First-principles data

PdCo₃ (Immm) by PBEsol => calculated VBM–CBM gap 0.00 eV
GaCd₃Sr (I4mm) by PBEsol => lowest ω_opt(Γ) (< 0 if imaginary) 52.15 1/cm
BAl3P3As (Pm) by HSE06 => ⟨d⟩ from the B site to its 4 NNs 2.113 Å
Ni4Ag4Ge (I4/mmm) by r2SCAN => volume 14.2 Å^3/atom
Ag₂CaGeS₄ (I222), +1.5% uniaxial strain along [100], other dimensions held by HSE06 => calculated direct band gap 1.819 eV
ordered Cd₀.₂₅Zn₀.₇₅S₀.₅Se₀.₅ (Pm) by HISS (remark: without LO-TO splitting) => highest phonon wavenumber at q = 0 (without LO–TO splitting) 327 1/cm
Zn₂CdTe₃ (Cm) by r2SCAN => orientationally averaged electronic relative permittivity ε_r,∞ 7.784, long-wavelength index of refraction (isotropic average) 2.790
GaInS₃ (Cmc2₁), -1.5% biaxial strain in the (010) plane by HSE06+D3 (remark: doubtful: the cell isn't fully relaxed) => volume 22.1 Å^3/atom